DFT results

We ran r2SCAN+rVV10 on monoclinic LaY$_5$Sb$_6$(010) surface [C2/m] (d$_{slab}$ = 13.1 Å) (remark: doubtful: it includes the strain energy of another functional's geometry) and found that its surface energy per unit area is 1.30 J m-2.

When the (110) surface of Ir2Ni5Ga [Fmmm] (8.3 Å film) is calculated with DFT-r2SCAN, the surface energy per unit area is 2.02 J m-2.

We ran DFT-PBEsol on trigonal Co$_5$Pd$_3$(11-20) surface [P3m1] (d$_{slab}$ = 5.2 Å) and found that its surface energy per unit area is 2.25 J m-2.

We ran HSEsol on trigonal La$_3$Pd$_6$Zn$_2$Al(10-10) surface [P-3m1] (d$_{slab}$ = 4.9 Å) (remark: doubtful: it includes the strain energy of another functional's geometry) and found that its surface energy per unit area is 1.15 J m-2.

We ran HSE12 on tetragonal NbW$_8$(100) surface [I4/mmm] (d$_{slab}$ = 14.3 Å) (remark: doubtful: it includes the strain energy of another functional's geometry) and found that its surface energy per unit area is 4.75 J m-2.

When orthorhombic La$_5$IrGa$_2$(100) surface [Pbam] (d$_{slab}$ = 7.9 Å) is calculated with DFT-PBEsol, the surface energy per unit area is 0.81 J m-2.

When tetragonal HfZr$_4$C$_4$N(110) surface [I4/mmm] (d$_{slab}$ = 9.3 Å) is calculated with DFT-r2SCAN, the surface energy per unit area is 1.66 J m-2.

When the (100) surface of LaRhNiSnAs [P4/nmm] (8.6 Å film) is calculated with HSEsol (remark: doubtful: it includes the strain energy of another functional's geometry), the surface energy per unit area is 1.22 J m-2.

When orthorhombic VRh$_2$(010) surface [Pnma] (d$_{slab}$ = 8.1 Å) is calculated with DFT-HSE06 (remark: doubtful: it includes the strain energy of another functional's geometry), the surface energy per unit area is 2.48 J m-2.

When the (001) surface of FeAl5 [Pmma] (13.9 Å film) is calculated with r2SCAN+rVV10, the surface energy per unit area is 1.53 J m-2.

We ran HISS on tetragonal SrRh$_2$As$_2$(101) surface [I4/mmm] (d$_{slab}$ = 19.1 Å) (remark: doubtful: it includes the strain energy of another functional's geometry) and found that its surface energy per unit area is 0.77 J m-2.

When orthorhombic MgZnS$_2$(010) surface [Pnma] (d$_{slab}$ = 3.7 Å) is calculated with DFT-r2SCAN (remark: doubtful: the cells may differ in a second way, such as a distortion that only some of them made, so their differences needn't come from the stated change), the surface energy per unit area is 0.46 J m-2.